Calculated properties

Task: estimate the PBE+U result for europium strontium titanium oxide (Eu₂SrTi₃O₉) (P6₃/mmc).
Answer: formation energy -3.5 eV/atom

Q: What does RPBE give for niobium(IV) carbide (P-6m2) (remark: doubtful: it includes the strain energy of another functional's geometry)?
A: The formation energy is -0.2 eV/atom.
Experiment gives NbC (NaCl type, Fm-3m) a formation enthalpy of -139.8 kJ/mol.

Q: What does GGA-PBE give for SnCdTeSe (C2)?
A: The formation energy is -0.4 eV/atom.

Task: estimate the LDA result for V₃NbC₃Si (Immm).
Answer: formation energy -0.1 eV/atom

Task: estimate the PET-OMAD-S (machine-learned potential) result for Pt₃Pd intermetallic (Cmmm).
Answer: formation energy 0.0 eV/atom

Task: estimate the PET-OMat-S (machine-learned potential) result for Ag5CuSn2 (Pm).
Answer: formation energy 0.0 eV/atom

Task: estimate the PET-OMat-S (machine-learned potential) result for ruthenium vanadium nitride (Ru₂VN₃) (P-6).
Answer: formation energy 0.1 eV/atom

Task: estimate the PET-OMat-S (machine-learned potential) result for palladium indium selenide (Pd₈In₂Se) (P4/mmm).
Answer: formation energy -0.4 eV/atom

Task: estimate the GGA-PBE result for zirconium titanium silicide (ZrTiSi₂) (Cmmm).
Answer: formation energy -0.5 eV/atom

Task: estimate the rev-vdW-DF2 result for Ga₄TeSe₃ (P3m1).
Answer: formation energy -0.5 eV/atom

Q: What does rev-vdW-DF2 give for B₂NP (P3m1)?
A: The formation energy is 0.0 eV/atom.

Q: What does PET-OMat-S (machine-learned potential) give for LuTaP₂Cl₂ (R-3m)?
A: The formation energy is -0.6 eV/atom.